First-principles data

1. HgCd$_{2}$S$_{2}$Se in Imm2: vdW-DF (remark: doubtful: the gap is so narrow that the bands may be inverted) hole effective mass m$_{h}$* harmonically averaged over directions 0.112 m_0
2. Mg$_{5}$SrTe$_{6}$ in C2/m: DFT-r2SCAN hole effective mass m$_{h}$* harmonically averaged over directions 0.350 m_0
3. As$_{4}$SO$_{7}$ in P$\bar{1}$, at 3 GPa: rev-vdW-DF2 hole effective mass m$_{h}$* harmonically averaged over directions 1.105 m_0
4. KTaI6 in C2/m: r²SCAN+D3(BJ) hole effective mass m$_{h}$* harmonically averaged over directions 1.309 m_0
5. C$_{3}$H$_{9}$BrSn in P2$_{1}$/m: r²SCAN+D3(BJ)-ATM (remark: doubtful) hole effective mass m$_{h}$* harmonically averaged over directions 2.867 m_0
6. Au$_{2}$Cs$_{4}$PSb in Amm2: DFT-r2SCAN hole effective mass m$_{h}$* harmonically averaged over directions 1.021 m_0, G$_{H}$ 5.06 GPa, Hill-averaged Young's modulus 13.78 GPa, Poisson's ratio (Hill) 0.363, polycrystalline longitudinal sound velocity 2.023 km/s
7. C6H8Ga2O4 in P-1: r²SCAN+D3(BJ) (remark: doubtful) hole effective mass m$_{h}$* harmonically averaged over directions 1.262 m_0
8. quartz-type GeO$_{2}$, +1.5% uniaxial strain along [1-100]: DFT-HSE06 (remark: doubtful: two programs disagree under PBEsol) hole effective mass m$_{h}$* harmonically averaged over directions 3.790 m_0